| Formula | Space group | Method | Result |
|---|---|---|---|
| BaPdO2 | #63 | r2SCAN meta-GGA | net moment 0.0 μB per atom |
| LaAlZrO5 | #15 | the learned potential PET-MAD, at its own relaxed structure and not DFT's | volume in a learned potential, at its own relaxed structure 13.65 Å³ per atom; formation energy in a learned potential, at its own relaxed structures -3.613 eV per atom; energy above rivals in a learned potential, at its own relaxed structures 61 meV per atom |